First-principles data

GaAl2(001) surface (space group C2/c) (4.6 Å film) was studied in DFT-LDA (remark: doubtful), where its density of states within about 0.2 eV of the Fermi level equals 0.457 states/eV per atom.

HfTi3N4(010) surface (space group C2/m) (4.6 Å film) was studied in r2SCAN meta-GGA, where its density of states within about 0.2 eV of the Fermi level equals 0.568 states/eV per atom.

CoPdSi2(100) surface (space group P21) (13.8 Å film) was studied in r2SCAN meta-GGA, where its density of states within about 0.2 eV of the Fermi level equals 0.450 states/eV per atom.

The (010) surface of NbVC (space group P21/m) (6.0 Å film) was studied in optB88-vdW, where its density of states within about 0.2 eV of the Fermi level equals 0.977 states/eV per atom.

Within rSCAN, the (100) surface of HfTiSi2 (space group Pmn21) (7.4 Å film) is found to have a density of states within about 0.2 eV of the Fermi level of 0.531 states/eV per atom.

A slab cut parallel to the (11-20) plane of TaSiC2 (about 10 Å thick (on the ordered crystal's own axes), with Nb for the outermost Ta) was studied in DFT (PBEsol), where its density of states within about 0.2 eV of the Fermi level equals 0.263 states/eV per atom.

Mo2Cr(110) surface (space group I4/mmm) (4.3 Å film) was studied in DFT (PBEsol) (remark: doubtful), where its density of states within about 0.2 eV of the Fermi level equals 1.067 states/eV per atom.

rock salt ZrN(001) surface (space group Fm-3m) (6.8 Å film) was studied in BLYP, where its density of states within about 0.2 eV of the Fermi level equals 0.380 states/eV per atom.

Within vdW-DF-cx, L10 NiPt(110) surface (9.5 Å film) is found to have a density of states within about 0.2 eV of the Fermi level of 1.602 states/eV per atom, a spin polarisation near the Fermi level of -56.05 % and a largest spin moment on one atom of 0.791 μB.

Within DFT-LDA, the (010) surface of PtNiGeSi (space group Pmc21) (17.7 Å film) is found to have a density of states within about 0.2 eV of the Fermi level of 0.394 states/eV per atom.

A slab cut parallel to the (110) plane of Co (about 8 Å thick, with Ir for the outermost Co) was studied in r2SCAN meta-GGA, where its density of states within about 0.2 eV of the Fermi level equals 1.055 states/eV per atom, its spin polarisation near the Fermi level equals -42.55 % and its largest spin moment on one atom equals 2.006 μB.

Ti2SiGe(100) surface (space group C2/m) (6.5 Å film) was studied in DFT (PBE), where its density of states within about 0.2 eV of the Fermi level equals 0.686 states/eV per atom.

MgAl (space group P2/m) was studied in DFT (PBEsol), where its density of states within about 0.2 eV of the Fermi level equals 0.452 states/eV per atom.

Within DFT (PBE), TiTaSiGe(100) surface (space group Pmmn) (5.4 Å film) is found to have a density of states within about 0.2 eV of the Fermi level of 0.841 states/eV per atom.

A slab cut parallel to the (001) plane of Nb (about 12 Å thick, with Mo for the outermost Nb) was studied in DFT (PBEsol), where its density of states within about 0.2 eV of the Fermi level equals 1.484 states/eV per atom, its spin polarisation near the Fermi level equals 0.60 % and its largest spin moment on one atom equals 0.183 μB.

Within DFT (PBEsol), a slab cut parallel to the (11-20) plane of Ta2CS (about 8 Å thick (on the ordered crystal's own axes), with Si for the outermost C) is found to have a density of states within about 0.2 eV of the Fermi level of 0.523 states/eV per atom.